Calculations on a substitutional aluminum impurity at the platinum site in Cr3Si-type Mo₃Pt (1 of 8 replaced) with r²SCAN yield a substitution energy of -0.63 eV.

With vdW-DF, we obtain for a substitutional gold impurity at the germanium site in Y₅Ge₃ (P6₃/mcm) (1 of 12 replaced) (remark: doubtful: it includes the strain energy of another functional's geometry) a substitution energy of 0.73 eV.

With PET-OMAD-S (machine-learned potential), we obtain for Hg substituting for In (site 1 of 3) in In6GaAs7 (I-4m2) (1 in 12) a substitution energy of 1.00 eV.

With HSE06+D3(BJ), we obtain for a substitutional sulfur impurity at the iodine site (next to 3 Mg) in Mg₂VI₆ (P1̄) (1 of 24 replaced) a substitution energy of 1.59 eV.

Calculations on a substitutional silver impurity at the hafnium site in rock salt HfN (1 of 27 replaced) with r2SCAN-L (remark: doubtful: it includes the strain energy of another functional's geometry) yield a substitution energy of 4.21 eV.

With LDA, we obtain for a substitutional chlorine impurity at the tellurium site (site 1 of 3) in Ag₂SnTe₃ (Fdd2) (1 of 12 replaced) (remark: doubtful: it includes the strain energy of another functional's geometry) a substitution energy of -0.62 eV.

Calculations on a substitutional silicon impurity at the germanium site in Sr₃GeO (Imma) (1 of 8 replaced) with r2SCAN+D3(BJ) yield a substitution energy of 0.56 eV.

With r²SCAN, we obtain for a substitutional iodine impurity at the bromine site (3-fold site) in Cs₃Li₂Br₅ (Cm) (1 of 15 replaced) a substitution energy of 0.71 eV.